Calculated properties

Q: What does DFT-PBE give for In2PSb (R3m) (at 4 GPa) (remark: doubtful)?
A: The density of states within about 0.2 eV of the Fermi level is 0.033 states/eV per atom.

Task: estimate the DFT-PBE result for InB4N5 (R3m) (remark: doubtful).
Answer: density of states within about 0.2 eV of the Fermi level 0.159 states/eV per atom

Q: What does vdW-DF give for InLa₃ (P6₃/mmc) (-3.6% (101̄0) biaxial strain)?
A: The density of states within about 0.2 eV of the Fermi level is 1.409 states/eV per atom, the energy relative to the unstrained cell is 13.86 meV/atom and the mean in-plane stress, positive in tension is -1.928 GPa.

Task: estimate the DFT-PBE result for MgPbF6 (P4/mmm) (at 3 GPa).
Answer: density of states within about 0.2 eV of the Fermi level 0.311 states/eV per atom

Task: estimate the DFT-PBEsol result for MoVN₂ (P3̄m1) (+1.5% (0001) biaxial strain).
Answer: density of states within about 0.2 eV of the Fermi level 0.480 states/eV per atom, mean Fermi velocity 4.808 10⁵ m/s, energy relative to the unstrained cell 9.033 meV/atom and mean in-plane stress, positive in tension 10.29 GPa

Task: estimate the DFT-PBE result for PtSi (Pnma) (same cell size and shape as NiSi).
Answer: density of states within about 0.2 eV of the Fermi level 0.197 states/eV per atom

Task: estimate the DFT-r2SCAN result for ZnZr2 (I4/mmm) (on the lattice of AuZr2).
Answer: density of states within about 0.2 eV of the Fermi level 0.906 states/eV per atom and mean Fermi velocity 3.299 10⁵ m/s

Q: What does DFT-PBEsol give for VCaSrO₄ (I4mm)?
A: The density of states within about 0.2 eV of the Fermi level is 0.313 states/eV per atom, the spin polarisation near the Fermi level is 81.77 % and the largest spin moment on one atom is 0.585 μB.